First-principles data

r²SCAN+rVV10 predicts that the etch step (*O)SiCl3 + HCl(g) + H2O(g) → *OH + H2O(g) + SiCl4(g) (HCl breaking the last Si-O back bond, with H2O as the proton's relay; once the site has reacted with 2 HCl) on a-SiO2 surface with OH coverage of 4.1 nm⁻² (central Si with r(Si–O) = 1.61 Å and r(Si–Cl) = 2.01, 2.03, 2.04 Å before reaction, scissile bond 1.61 Å, A_cell = 1.45 nm²) (remark: not checked against measurements; a proton is already shared or passed in the adsorbed state; one patch of a glass that a learned potential made; one site of one small amorphous model; the surface is metastable, as it has a lower form) has a co-adsorption energy of the two reactant molecules (negative if bound) of -1.19 eV.
HSE06-D3(BJ)//r²SCAN+rVV10 with a ωB97M-V cluster correction gives the etch step (*Si)SiI3 + HF(g) + H2O(g) → *SiH + H2O(g) + SiI3F(g) (HF breaking the last Si-Si back bond, with H2O as the proton's relay) on Si(111):H (1 H per top Si) (1.15 nm² supercell) (remark: not checked against measurements) a co-adsorption energy of the two reactant molecules (negative if bound) of -0.72 eV, a ΔE (separated reactants → separated products) of -0.64 eV, a reaction energy from separated reactants to adsorbed products of -1.30 eV and an energy change on desorption of both gaseous product molecules of 0.67 eV.
r²SCAN+rVV10 gives the etch step (*N)2GeF2 + HF(g) + H2O(g) → (*N)GeF3···*NH + H2O(g) (HF adding across the Ge-N back bond, with H2O as the proton's relay; once the site has reacted with 1 HF; Ge in place of the reacting Si atom; the site also has a dative bond to *NH2) on β-Si3N4(0001) with 6.0 NH2 and 6.0 NH per nm² (1.50 nm² cell) (remark: not checked against measurements; a lower adsorbed state, with the proton already passed, may exist) a co-adsorption energy of the two reactant molecules (negative if bound) of -1.33 eV.